sillimanite (Al2SiO5) (Pnma), at 300 K | DFT-r2SCAN | lattice thermal conductivity κL: 19 W/mK | lattice thermal conductivity without isotope scattering: 19 W/mK | lattice thermal conductivity κL for 100 nm grains: 11 W/mK | lattice contribution to the thermal diffusivity: 7.8 mm²/s | constant-volume heat capacity: 2.46 MJ/(m³ K) | heat-capacity-weighted anharmonic linewidth-to-frequency ratio in percent: 0.84; vs experiment: thermal conductivity 9.09 W/(m K) (sillimanite, polycrystal, 298 K)
In2GeS4 (No. 62), 600 K | DFT-r2SCAN | lattice thermal conductivity κL: 1.2 W/mK | lattice thermal conductivity without isotope scattering: 1.2 W/mK | lattice thermal conductivity κL for 100 nm grains: 0.98 W/mK | lattice contribution to the thermal diffusivity: 0.66 mm²/s | constant-volume heat capacity: 1.79 MJ/(m³ K) | heat-capacity-weighted anharmonic linewidth-to-frequency ratio in percent: 5.3